Calculated properties

Compound, Space group, System, Theory, ΔE_sub [eV]
CaAg2S2, P-3m1, "Hg substituting for Ag, 1 in 18", r2SCAN+D3(BJ), 1.13
Sn3Si4Ge7, Imm2, "substitutional Pb impurity at the Si site (Pb_Si) (site 4 of 4), 1 in 8", DFT-HSE06, 0.58